Simulation summary

the transition state of the gas-phase ligand exchange HfI4 + In(CH3)3 → Hf(CH3)I3 + In(CH3)2I, singlet path, step 1 of 2 by ωB97X-D3(BJ) → Hf-I distance (bond that the reaction breaks) 2.68 Å, Hf-I Mayer bond order (bond that the reaction breaks) 1.08, In-C distance (bond that the reaction breaks) 2.17 Å, In-C Mayer bond order (bond that the reaction breaks) 0.99, Hf-C distance (bond that the reaction forms) 3.66 Å, Hf-C Mayer bond order (bond that the reaction forms) 0.07
gas-phase conversion of Hf(OH)I$_{3}$ to Hf(OH)$_{2}$I$_{2}$ via protonolysis by H$_{2}$O with release of HI by ωB97X-D3(BJ) → Hf-I distance (reacting bond in the first reactant) 2.66 Å, Hf-I Mayer bond order (reacting bond in the first reactant) 1.17, Hirshfeld charge on the Hf in the first reactant 0.53 e, H-O distance (reacting bond in the second reactant) 0.96 Å, H-O Mayer bond order (reacting bond in the second reactant) 1.00